Simulation summary

When Cs3LaSm2S6 [C2/m, no. 12] is calculated with r²SCAN+rVV10 shifted to the HSE06 gap, the refractive index extrapolated to infinite wavelength is 2.17, the electronic part of the relative permittivity (εel) is 4.69, the refractive index at 589 nm is 2.27, the Δn (long-wavelength limit) is 0.072, the birefringence value (Δn) at λ = 589 nm is 0.091 and the Abbe number is 14. We ran r²SCAN shifted to the HSE06 gap on CsSb(AsO4)2 [P-3, no. 147] and found that its refractive index extrapolated to infinite wavelength is 1.69, its electronic part of the relative permittivity (εel) is 2.86, its refractive index at 589 nm is 1.71, its Δn (long-wavelength limit) is 0.046, its birefringence value (Δn) at λ = 589 nm is 0.051 and its Abbe number is 41. When LaBiSe3 [Cmcm, no. 63] is calculated with r²SCAN+rVV10 shifted to the HSE06 gap, the refractive index extrapolated to infinite wavelength is 3.37, the electronic part of the relative permittivity (εel) is 11.3, the refractive index at 589 nm is 4.11, the Δn (long-wavelength limit) is 0.220, the birefringence value (Δn) at λ = 589 nm is 0.367 and the direct absorption edge (α = 1 μm⁻¹) is 1.64 eV. We ran r²SCAN shifted to the HSE06 gap on CsGdZnO3 [Cmcm, no. 63] and found that its refractive index extrapolated to infinite wavelength is 1.84, its electronic part of the relative permittivity (εel) is 3.40, its refractive index at 589 nm is 1.88, its Δn (long-wavelength limit) is 0.088, its birefringence value (Δn) at λ = 589 nm is 0.094 and its Abbe number is 36. When CaCrF5 [C2/c, no. 15] is calculated with r²SCAN+U shifted to the HSE06 gap, the refractive index extrapolated to infinite wavelength is 1.47, the electronic part of the relative permittivity (εel) is 2.15, the refractive index at 589 nm is 1.48, the Δn (long-wavelength limit) is 0.038, the birefringence value (Δn) at λ = 589 nm is 0.040 and the Abbe number is 73. We ran r²SCAN shifted to the HSE06 gap on Li2BaSrH6 [Fm-3m, no. 225] and found that its refractive index extrapolated to infinite wavelength is 2.05, its electronic part of the relative permittivity (εel) is 4.19, its refractive index at 589 nm is 2.13, its Abbe number is 17, its direct absorption edge (α = 1 μm⁻¹) is 3.72 eV and its calculated offset of the absorption onset above the band gap is 0.66 eV. When Tl3NpF8 [Pm-3m, no. 221] is calculated with r²SCAN shifted to the HSE06 gap, the refractive index extrapolated to infinite wavelength is 1.85, the electronic part of the relative permittivity (εel) is 3.44, the refractive index at 589 nm is 1.99, the direct absorption edge (α = 1 μm⁻¹) is 2.24 eV, the calculated offset of the absorption onset above the band gap is 0.09 eV and the direct absorption edge (α = 10 μm⁻¹) is 2.75 eV. We ran r²SCAN+rVV10 shifted to the HSE06 gap on Tl2TcCl4F2 [C2/m, no. 12] and found that its refractive index extrapolated to infinite wavelength is 2.08, its electronic part of the relative permittivity (εel) is 4.33, its refractive index at 589 nm is 2.17, its Δn (long-wavelength limit) is 0.216, its birefringence value (Δn) at λ = 589 nm is 0.273 and its Abbe number is 14. When Sr3PuRe2N8 [P-3m1, no. 164] is calculated with r²SCAN shifted to the HSE06 gap, the refractive index extrapolated to infinite wavelength is 2.63, the electronic part of the relative permittivity (εel) is 6.90, the refractive index at 589 nm is 2.92, the Δn (long-wavelength limit) is 0.132, the birefringence value (Δn) at λ = 589 nm is 0.125 and the direct absorption edge (α = 1 μm⁻¹) is 2.22 eV. When Th2H2SeS2 [R-3m, no. 166] is calculated with r²SCAN+rVV10 shifted to the HSE06 gap, the refractive index extrapolated to infinite wavelength is 2.60, the electronic part of the relative permittivity (εel) is 6.78, the refractive index at 589 nm is 2.76, the Δn (long-wavelength limit) is 0.110, the birefringence value (Δn) at λ = 589 nm is 0.113 and the Abbe number is 14. When SrGe2F6 [C2/m, no. 12] is calculated with r²SCAN+rVV10 shifted to the HSE06 gap, the refractive index extrapolated to infinite wavelength is 1.64, the electronic part of the relative permittivity (εel) is 2.68, the refractive index at 589 nm is 1.67, the Δn (long-wavelength limit) is 0.145, the birefringence value (Δn) at λ = 589 nm is 0.174 and the Abbe number is 30. When C4H4N4O8 [P-1] is calculated with r²SCAN+rVV10 shifted to the HSE06 gap, the refractive index extrapolated to infinite wavelength is 1.69, the electronic part of the relative permittivity (εel) is 2.86, the refractive index at 589 nm is 1.72, the Δn (long-wavelength limit) is 0.123, the birefringence value (Δn) at λ = 589 nm is 0.132 and the Abbe number is 35.